Within PBE0-D3(BJ)//ωB97X-D3(BJ), the gas-phase dissociative ionization e⁻ + MgCp(NCO) → MgCp⁺ + NCO + 2 e⁻ (remark: not checked against measurements) is found to have a 0 K thermochemical limit for the reaction of 11.35 eV.
the gas-phase reaction e + AsI → As⁺ + I + 2e was studied in r2SCAN-D4//ωB97X-D3(BJ) (remark: not checked against measurements; an atom's spin-orbit lowering may be too small), where its 0 K thermochemical limit for the reaction equals 12.23 eV.
the gas-phase electron-impact dissociative ionization Nb(OH)₂ + e⁻ → OH⁺ + Nb(OH) + 2e⁻ was studied in PBE0-D3(BJ)//ωB97X-D3(BJ) (remark: not checked against measurements), where its 0 K thermochemical limit for the reaction equals 18.32 eV.
the gas-phase dissociative electron attachment e⁻ + GaMe2(NMe2) → GaMe(NMe2)⁻ + CH3 was studied in PBE0-D3(BJ)//ωB97X-D3(BJ) (remark: not checked against measurements), where its 0 K thermochemical limit for the reaction equals 2.00 eV.
Within r2SCAN-D4//ωB97X-D3(BJ), the gas-phase ion-pair formation e⁻ + GeMe3(OiPr) → GeMe2(OiPr)⁺ + CH3⁻ + e⁻ (remark: not checked against measurements) is found to have a 0 K thermochemical limit for the reaction of 9.48 eV.
Within r2SCAN-D4//ωB97X-D3(BJ), gas-phase negative ion formation via e⁻ + MoSCl₄ → MoCl₄⁻ + S (remark: not checked against measurements) is found to have a 0 K thermochemical limit for the reaction of 0.58 eV.
Within ωB97M-V//ωB97X-D3(BJ), the gas-phase ion-pair formation e⁻ + Sn(dmamp) → Sn⁻ + dmamp⁺ (rearranged) + e⁻ (dmamp: 1-dimethylamino-2-methyl-2-propoxo) (remark: not checked against measurements) is found to have a 0 K thermochemical limit for the reaction of 7.26 eV.
the gas-phase dissociative electron attachment e⁻ + Ni(dmap) → Ni⁻ + dmap (dmap: 1-dimethylamino-2-propoxo) was studied in PBE0-D3(BJ)//ωB97X-D3(BJ) (remark: not checked against measurements; the double hybrid and the other functionals disagree), where its 0 K thermochemical limit for the reaction equals 2.41 eV.
Within CCSD(T)//ωB97X-D3(BJ), the gas-phase dissociative electron attachment e⁻ + SiF2(OEt) → SiF2⁻ + OEt (remark: not checked against measurements; a structure keeps a stray imaginary mode) is found to have a 0 K thermochemical limit for the reaction of 2.63 eV.
Within PBE0-D3(BJ)//ωB97X-D3(BJ), gas-phase negative ion formation via e⁻ + TaCl(NH₂) → Ta(NH₂)⁻ + Cl (remark: not checked against measurements; a ground state's spin is unsure) is found to have a 0 K thermochemical limit for the reaction of 4.72 eV.
the gas-phase electron-impact dissociative ionization GaCl(AsH₃) + e⁻ → AsH₃⁺ + GaCl + 2e⁻ was studied in r2SCAN-D4//ωB97X-D3(BJ) (remark: not checked against measurements), where its 0 K thermochemical limit for the reaction equals 9.84 eV.
Within PBE0-D3(BJ)//ωB97X-D3(BJ), the gas-phase ion-pair formation e⁻ + GeMeCl2 → GeMeCl⁺ + Cl⁻ + e⁻ (remark: not checked against measurements) is found to have a 0 K thermochemical limit for the reaction of 7.88 eV.
Within B2GP-PLYP-D3(BJ)//ωB97X-D3(BJ), the capture of a free electron by vapor-phase AuCl(C₂H₄) with dissociation to AuCl⁻ + C₂H₄ (remark: not checked against measurements) is found to have a 0 K thermochemical limit for the reaction of 0.06 eV.
the gas-phase dissociative electron attachment e⁻ + HfCp2(OMe) → HfCp(OMe)⁻ + Cp was studied in ωB97M-V//ωB97X-D3(BJ) (remark: not checked against measurements), where its 0 K thermochemical limit for the reaction equals 4.12 eV.
Within PBE0-D3(BJ)//ωB97X-D3(BJ), the gas-phase dissociative electron attachment e⁻ + AlF3(SMe2) → AlF2(SMe2) + F⁻ (remark: not checked against measurements) is found to have a 0 K thermochemical limit for the reaction of 3.54 eV.
Within CCSD(T)//ωB97X-D3(BJ), the gas-phase ion-pair formation e⁻ + AuMe(NH3) → AuMe⁻ + NH3⁺ + e⁻ (remark: not checked against measurements) is found to have a 0 K thermochemical limit for the reaction of 10.77 eV.
the gas-phase dissociative ionization e⁻ + Rh(NH2)2 → Rh(NH2) + NH2⁺ + 2 e⁻ was studied in PBE0-D3(BJ)//ωB97X-D3(BJ) (remark: not checked against measurements), where its 0 K thermochemical limit for the reaction equals 13.92 eV.
the gas-phase dissociative ionization e⁻ + Sc(OMe) → Sc + OCH3⁺ (rearranged) + 2 e⁻ was studied in B2GP-PLYP-D3(BJ)//ωB97X-D3(BJ) (remark: not checked against measurements; spin-contaminated), where its 0 K thermochemical limit for the reaction equals 11.69 eV.
Within B2GP-PLYP-D3(BJ)//ωB97X-D3(BJ), H⁺ fragment ion production via e⁻ + LaH₂(NH₂) → LaH(NH₂) + H⁺ + 2e⁻ in the gas phase (remark: not checked against measurements) is found to have a 0 K thermochemical limit for the reaction of 16.39 eV.
dissociative electron capture by gaseous AlF₂I to give AlFI + F⁻ was studied in CCSD(T)//ωB97X-D3(BJ) (remark: not checked against measurements), where its 0 K thermochemical limit for the reaction equals 3.27 eV.
the gas-phase dissociative electron attachment e⁻ + SiMe3(OtBu) → SiMe2(OtBu) + CH3⁻ was studied in ωB97M-V//ωB97X-D3(BJ) (remark: not checked against measurements), where its 0 K thermochemical limit for the reaction equals 3.99 eV.
Within B2GP-PLYP-D3(BJ)//ωB97X-D3(BJ), the gas-phase dissociative ionization e⁻ + GaF3(OMe2) → GaF3⁺ + Me2O + 2 e⁻ (remark: not checked against measurements) is found to have a 0 K thermochemical limit for the reaction of 15.41 eV.
the gas-phase dissociative ionization e⁻ + SiMeCl3 → SiCl3⁺ + CH3 + 2 e⁻ was studied in r2SCAN-D4//ωB97X-D3(BJ) (remark: not checked against measurements), where its 0 K thermochemical limit for the reaction equals 11.65 eV.
the gas-phase dissociative electron attachment e⁻ + Ru(Me-amd)(CO)2 → Ru(CO)2 + Me-amd⁻ (Me-amd: N,N'-dimethylacetamidinato) was studied in r2SCAN-D4//ωB97X-D3(BJ) (remark: not checked against measurements), where its 0 K thermochemical limit for the reaction equals 2.35 eV.
the gas-phase ion-pair formation e⁻ + GeH2Br2 → GeHBr2⁺ + H⁻ + e⁻ was studied in PBE0-D3(BJ)//ωB97X-D3(BJ) (remark: not checked against measurements), where its 0 K thermochemical limit for the reaction equals 10.56 eV.
Within r2SCAN-D4//ωB97X-D3(BJ), the gas-phase dissociative electron attachment e⁻ + Rh(CO)2(NO) → Rh(CO)(NO)⁻ + CO (remark: not checked against measurements) is found to have a 0 K thermochemical limit for the reaction of 0.05 eV.
Within B2GP-PLYP-D3(BJ)//ωB97X-D3(BJ), gas-phase negative ion formation via e⁻ + CFCl₂I → CFCl₂⁻ + I (remark: not checked against measurements) is found to have a 0 K thermochemical limit for the reaction of -0.15 eV.
gas-phase negative ion formation via e⁻ + SiOI → SiI⁻ + O was studied in CCSD(T)//ωB97X-D3(BJ) (remark: not checked against measurements), where its 0 K thermochemical limit for the reaction equals 4.09 eV.
the gas-phase dissociative electron attachment e⁻ + AlMe2Et → AlMe2⁻ + C2H5 was studied in ωB97M-V//ωB97X-D3(BJ) (remark: not checked against measurements), where its 0 K thermochemical limit for the reaction equals 2.44 eV.
Within PBE0-D3(BJ)//ωB97X-D3(BJ), the gas-phase ion-pair formation e⁻ + BF3(PMe3) → BF3⁻ + PMe3⁺ + e⁻ (remark: not checked against measurements) is found to have a 0 K thermochemical limit for the reaction of 8.79 eV.
the gas-phase dissociative electron attachment e⁻ + TiMeF2 → TiF2 + CH3⁻ was studied in B2GP-PLYP-D3(BJ)//ωB97X-D3(BJ) (remark: not checked against measurements), where its 0 K thermochemical limit for the reaction equals 2.76 eV.
the capture of a free electron by vapor-phase NbF₅(C₂H₄) with dissociation to NbF₅⁻ + C₂H₄ was studied in ωB97M-V//ωB97X-D3(BJ) (remark: not checked against measurements), where its 0 K thermochemical limit for the reaction equals -1.59 eV.